Simulation summary

Compound & Symmetry & Functional & Remark & Mixing enthalpy with respect to I4/m Sr$_2$TiSnO$_6$ and I4/m Ba$_2$TiSnO$_6$ [meV per atom] \\
\hline
tetragonal BaSrTiSnO$_6$ & I$\bar{4}$ & PBEsol & doubtful: the cell and its end members may not have kept one structure & 9.008 \\